DFT results

[DFT (PBE)] B1 NbC: ΔEf = -0.64 eV/atom; vs experiment: formation enthalpy = -140.45 kJ/mol (298 K)
[SCAN] Hf2ZrTi3NiAl2 (#6) (remark: doubtful: it includes the strain energy of another functional's geometry): ΔEf = -0.32 eV/atom
[SevenNet-l3i5 (machine-learned potential)] CsHClF (Ima2): ΔEf = -1.82 eV/atom
[DFT (PBEsol)] ordered Sn0.5Si0.5C (#8): ΔEf = 0.27 eV/atom